Na2PdBr6 (R-3, No. 148) by r²SCAN+rVV10 -> E_f -1.0 eV per atom
Li2Mn(O2)3 (R-3, No. 148) by r²SCAN+U -> E_f -1.2 eV per atom
SrMnO4 (Pnma, No. 62) by r2SCAN -> E_f -2.1 eV per atom
Na2RaSiO4 (P21, No. 4) by r2SCAN -> E_f -2.6 eV per atom
LiSbSe2 (Pnnm, No. 58) by r²SCAN+rVV10 -> E_f -0.7 eV per atom
Mn2Zn4As2Te3 (I-4m2, No. 119) by r²SCAN+rVV10 -> E_f -0.4 eV per atom
BaMg2HgCd (I4mm, No. 107) by r2SCAN -> E_f -0.3 eV per atom
Cs2BiInI6 (I4/m, No. 87) by r2SCAN -> E_f -1.1 eV per atom
cubic SrVO3 (Pm-3m, No. 221) by r²SCAN+U -> E_f -2.9 eV per atom
Na2RhTiO6 (R3) by r2SCAN -> E_f -1.8 eV per atom
Nb9Ni4Ge (I4/mcm) by r2SCAN -> E_f -0.2 eV per atom
BaBiO3 (Pm-3m) by PBE -> E_f -1.8 eV per atom
Na3BN2 (P42/mnm, No. 136) by r2SCAN -> E_f -0.6 eV per atom
Rh2VGe (Fm-3m, No. 225) by r2SCAN -> E_f -0.4 eV per atom
Rb2LiMoCl6 (R3, No. 146) by r2SCAN -> E_f -1.8 eV per atom
ThMnSi3 (I4mm, No. 107) by r2SCAN -> E_f -0.4 eV per atom
Ca2Y2S5 (C2/m, No. 12) by PBE -> E_f -2.1 eV per atom
Tl3SbSe3 (P213) by r²SCAN+rVV10 -> E_f -0.4 eV per atom
TiMnAs (Pnma, No. 62) by r2SCAN -> E_f -0.8 eV per atom
Al2Si2O5(OH)4 (P1) by r²SCAN+D4 -> E_f -2.5 eV per atom; vs expt.: formation enthalpy = -4109.6 kJ/mol (kaolinite, 298.15 K)
La4Y2Pb2C (I4/mmm, No. 139) by r²SCAN+rVV10 -> E_f -0.6 eV per atom
AgCrSe2 (P63mc, No. 186) by r2SCAN -> E_f -0.6 eV per atom
Sr2HgGe (Fm-3m, No. 225) by r2SCAN -> E_f -0.6 eV per atom
LaMg3As3 (R3m, No. 160) by r2SCAN -> E_f -1.1 eV per atom
Tl2PdBr5Cl (Cm) by r²SCAN+rVV10 -> E_f -0.7 eV per atom
La2EuMg3 (P-3m1) by r2SCAN -> E_f -0.1 eV per atom
Mn5F12 (C2/m, No. 12) by r2SCAN -> E_f -2.9 eV per atom
Al3RhO6 (Cm, No. 8) by r²SCAN+rVV10 -> E_f -2.7 eV per atom
Cs4BiCl (I41/a) by PBE -> E_f -0.9 eV per atom
KTaS3 (Cc, No. 9) by r²SCANh -> E_f -1.3 eV per atom
LiBeBO3 (Cc, No. 9) by r2SCAN -> E_f -2.7 eV per atom
LiGaS2 (Pna21, No. 33) by r2SCAN -> E_f -1.2 eV per atom